Computed values

Task: estimate the r²SCAN result for Ge5O12Pb (space group P-31m).
Answer: magnetic moment 0.0 Bohr magnetons per atom

Q: What does r²SCAN give for copper niobium oxide (Cu2Nb3O10) (space group P21/c)?
A: The magnetic moment is 0.2 Bohr magnetons per atom.